Simulation summary

According to DFT-r2SCAN, a Ga atom (neighbours O at 1.85 and 1.92 Å; H at 1.69 Å; nearest metal Zn at 3.21 Å; 1.69 Å from the defect) with the most spin in its sphere at an O vacancy holding one H (charge 0; as H on metal; the missing O was bonded to 2 Ga and 1 Zn; nearest metals Zn at 1.7 Å, Ga at 2.1 Å, Ga at 2.5 Å, Ga at 3.0 Å and Ga at 3.2 Å) in amorphous Ga-Zn mixed oxide with a molar Ga-to-Zn ratio of 2:1 (remark: a learned potential made the glass; it may ionize in a larger cell; this form is never the stable one in HSE06) has a s-orbital spin population in the atom's PAW sphere of 0.146 electrons, a p-electron spin moment of the atom within its PAW sphere of 0.102 electrons and a d component of the site-projected spin magnetisation (PAW sphere) of 0.003 electrons.
At the LAK on r2SCAN geometries level, an In atom (neighbours O at 2.07, 2.10, 2.27, 2.39 and 2.44 Å; nearest metal Zn at 3.14 Å; 2.1 Å from the defect) with the most spin in its sphere at an O vacancy with one H 2.1 Å away (charge 0; as H on metal; the missing O was bonded to 2 In and 1 Zn; the metals nearest to the vacant site are In at 2.1 Å, In at 2.1 Å, Zn at 2.4 Å, Zn at 3.6 Å and Zn at 3.6 Å) in amorphous InGaZnO4 with a low mass density of 5.53 g cm⁻³ (remark: a learned potential made the glass; the structure isn't a minimum in HSE06; it may ionize in a larger cell; this form is never the stable one in HSE06) shows a s-orbital spin population in the atom's PAW sphere of 0.112 electrons, a p-electron spin moment of the atom within its PAW sphere of 0.064 electrons and a d component of the site-projected spin magnetisation (PAW sphere) of 0.001 electrons.